DFT results

| formula | symmetry | method | result |
|---|---|---|---|
| C13H9Cu2IN4 | P21/m | r²SCAN+rVV10 | electron effective mass at 20° from the normal to the bc plane 1.4 m_e; electron effective mass along [010] 2.1 m_e; conduction-band effective mass at 16° from [101] 2.8 m_e |
| orthorhombic CaY2F8 | #42 | DFT (r2SCAN) | effective mass of electrons along the crystallographic c axis 0.62 m_e; electron effective mass along a 0.63 m_e; electron effective mass along [010] 0.69 m_e |
| C8H13NO6 | P21 | r²SCAN+rVV10 | electron effective mass along [010] 9.9 m_e |
| monoclinic K2CdHfS4 | #10 | DFT (r2SCAN) | electron effective mass along [010] 0.26 m_e; conduction-band effective mass along the [101] axis 1.1 m_e; conduction-band effective mass at 7° from [10−1] 36 m_e |